DFT results

r2SCAN+D3(BJ) predicts that a (0 1 0) slab of In5NP3As in Cm (film 4.0 angstroms in thickness) has an electron affinity of 3.64 eV.